[r2SCAN+rVV10] Au/Ta(110) (single adatom, 1.5% biaxial tensile strain) (remark: not checked against measurements): surface migration energy by the hopping mechanism, easiest direction = 0.414 eV
[HSE06 at r2SCAN's lattice] rutile GeO2 (#136), H–vacancy complex (H_i–V_Ge), charge -3, Cs symmetry, local vibrational mode: the 2nd highest of 2, a bend or wag of H across its bond to O: harmonic wavenumber = 1231 1/cm
[ωB97M-V/C-PCM//B3LYP-D4] HF2⁻-induced splitting of SiF3-OSi(OH)3 (SiO2 model cluster) at its Si–O bond under aqueous conditions, 6 further explicit waters, etchant at 1 mol/L, associative path (remark: this method missed its lab check; in ωB97M-V/SMD it lies below a neighboring minimum, so is no barrier from that side): ΔG(TS3, H transfer) vs. separated reactants at 25 °C = -38.6 kJ mol⁻¹
[TASK] •N≡Ga3 dangling bond with an added F, near the interface of Si3N4 on polar-face Al0.25Ga0.75N, 1.0 Å into the Al0.25Ga0.75N from interface 2, the N face, (000-1), of Al0.25Ga0.75N against Si3N4 (remark: one site in one model; a lower structure may be missing; the passivant doesn't stay bonded at the defect; the defect moves or rebonds away from this site; a nearby site is lower; a lower state of another sort isn't counted; its depth differs with its charge; the same calculation in HSE06 missed its lab check): (0/-1) charge transition level above the VBM of Al0.25Ga0.75N = 0.42 eV